{"compound": "amorphous InGaZnO4 of low density (5.53 g/cm³)", "system": "Ga atom (bonded to 4 O at 1.82 to 1.91 Å), defect-free, quenched sample 4", "method": "LAK on r²SCAN geometries", "remark": "such values missed their lab check; a learned potential made the glass", "⁷¹Ga quadrupolar coupling constant C_Q [MHz]": -18.5}
{"compound": "(101) surface of α-cristobalite SiO₂ with a single-silanol density of 4.9 nm⁻²", "system": "ordered monolayer of the aminosilane C16H34F3NSi (O-H* + R-SiMe2(NMe2) → O-SiMe2R* + HNMe2, R = 12,12,12-trifluorododecyl), 2.45 molecules per nm², 2 per cell", "method": "rev-vdW-DF2", "remark": "this kind of calculation missed its lab check", "monolayer height, measured from the uncoated surface's highest atom to the molecules' highest atom with H omitted [angstrom]": 10.4}